First-principles data

* Mg2PdBi in P4/mmm, (110) surface, 7.0 Å film: DFT (LDA) (remark: doubtful: it includes the strain energy of another functional's geometry) γ_surf 0.74 J/m^2
* tetragonal AlCo2Ta2Sb(1 1 0) in I-42d, 4.1 Å film: DFT-PBEsol γ_surf 2.38 J/m^2
* hexagonal WCa3N3(0001) in P63/m, 10.0 Å film: N12 (remark: doubtful: it includes the strain energy of another functional's geometry) γ_surf 0.60 J/m^2
* In2Te in P-3m1, (0001) surface, 22.1 Å film: DFT (LDA) γ_surf 0.51 J/m^2
* Co4AgSe8 in F-43m, (001) surface, 14.9 Å film: DFT-PBEsol γ_surf 0.41 J/m^2
* MgCd2Hg2Te5 in R3m, (11-20) surface, 6.9 Å film: DFT-PBEsol γ_surf 0.27 J/m^2
* Sc2Ag2SnS6 in C2/m, (010) surface, 16.7 Å film: DFT-HSE06 (remark: doubtful: it includes the strain energy of another functional's geometry) γ_surf 0.76 J/m^2
* rhombohedral Al3Cu3Ag(11-20) in R3m, 6.9 Å film: DFT-r2SCAN γ_surf 1.17 J/m^2
* Pt3Pd2Zn4 in P-3m1, (10-10) surface, 11.1 Å film: DFT-PBEsol γ_surf 1.82 J/m^2
* Pd2SnSe3 in P-3m1, (0001) surface, 10.0 Å film: DFT-HSE06 (remark: doubtful: it includes the strain energy of another functional's geometry) γ_surf 0.29 J/m^2
* LaSF in P-6m2, (11-20) surface, 12.3 Å film: DFT-r2SCAN γ_surf 0.93 J/m^2
* Sc2MnNiO6 in P21/c, (010) surface, 8.0 Å film: DFT-HSE06 (remark: not the ground state) γ_surf 1.62 J/m^2